compound, space group, case, method, semilocal ionisation energy [eV], semilocal electron affinity [eV]
CuMgInTe3, C2221, "(310) surface, against: Si", r2SCAN+rVV10, 5.04, 4.10